DFT results

Within harmonic transition-state theory on RPBE//rev-vdW-DF2, the elementary step Al(C$_{2}$H$_{5}$)$_{2}$I* → Al(C$_{2}$H$_{5}$)$_{2}$* + I* at the Al/Sc-terminated (111) surface of Al$_{3}$Sc (remark: no saddle, as the path falls straight to the products) is found to have a log10 of the probability of reaction per surface impingement from the gas at 300 °C of -0.4. Within hybrid DFT (HSE06), a Mg–N defect pair ($\mathrm{Mg_{Al}}$–$\mathrm{N_{O}}$) in theta-Al$_{2}$O$_{3}$ (charge +1, spin 1/2, on the O site with 3 Al at a mean 1.83 Å and the Al site with 6 O at a mean 1.93 Å, about C1 symmetry, nucleus: Al with 5 O at 1.87 to 1.93 Å and 1 N at 2.10 Å, 2.1 Å from the atom with the most spin) is found to have a ²⁷Al nuclear quadrupole coupling constant (NQCC) of 3.53 MHz, a η$_{EFG}$ of 0.61, a Voronoi spin population of the atom of -0.001 electrons, a s-projected spin magnetization within the atom's PAW sphere of -0.001 electrons, a local p-channel spin population (PAW-sphere projection) of -0.002 electrons and a N$_{d}$↑ − N$_{d}$↓ in the atom's PAW sphere of 0.001 electrons. Within HSE06 + one-dimensional multiphonon theory, a vanadium dopant on a La site in hexagonal La$_{2}$O$_{3}$ (No. 164) (net spin 0 μB at charge +2 and 1 μB at charge +1) (remark: the host also self-traps holes; such values missed their lab check badly, and real capture can be far faster) is found to have a σ$_{p}$ (direct multiphonon, 300 K, q = +1) of 1.5e-19 cm², a σ$_{p}$ (direct multiphonon, 150 K, q = +1) of 7.1e-21 cm², a σ$_{p}$ (direct multiphonon, 450 K, q = +1) of 1.1e-18 cm², a nonradiative hole capture coefficient at 300 K, direct multiphonon emission, for a centre initially in charge state +1 of 1.1e-12 cm³/s and an activation energy of the hole capture cross section near 300 K for charge state +1 of 0.13 eV. An O atom (bonded to 2 In, 1 Ga and 1 Zn; 3.98 Å from the defect) at interstitial H (charge -1; as H on metal; nearest metals Zn at 1.9 Å, In at 1.9 Å, Zn at 2.2 Å, Zn at 2.5 Å and Zn at 3.2 Å) in amorphous InGaZnO_x (In/Ga/Zn molar ratio 1/1/4) was studied in DFT (r2SCAN) (remark: such values missed their lab check; a learned potential made the glass; usually not the lowest form at this charge; includes a lasting rearrangement of the glass), where its nuclear quadrupole coupling constant C_Q of ¹⁷O equals -2.45 MHz and its quadrupolar asymmetry equals 0.51.